Calculations on CaSn2S3 (I4/mmm) with r2SCAN+SOC yield a mh* (harmonic average over directions) of 0.078 mₑ.